Calculated properties

Task: estimate the DFT-r2SCAN result for a Zn atom (bonded to 4 O; 2.81 Å from the defect) at interstitial H (charge -1; as H on metal; nearest metals Zn at 1.5 Å, Zn at 2.0 Å, Zn at 2.7 Å, Zn at 2.8 Å and Zn at 3.0 Å) in amorphous Ga-Zn-O with Ga:Zn = 1:5 (remark: such values missed their lab check; a learned potential made the glass; usually not the lowest form at this charge).
Answer: C_Q(⁶⁷Zn) -7.4 MHz and ηQ 0.76

Q: What does HSE06 on r2SCAN geometries give for a Zn atom (bonded to 4 O; 3.69 Å from the defect) (the higher in coupling of 2 such) at an O vacancy holding one H (charge -1; as H on metal; the missing O was bonded to 2 In and 2 Zn; nearest metals Zn at 1.8 Å, Zn at 2.0 Å, In at 2.3 Å, In at 2.7 Å and Zn at 3.4 Å) in amorphous In-Zn-O with In:Zn = 1:5 (remark: such values missed their lab check; a learned potential made the glass; it may ionize in a larger cell; metals trap two of the electrons, and in HSE06 such forms are almost never as stable as charge +1)?
A: The C_Q(⁶⁷Zn) is 24.7 MHz.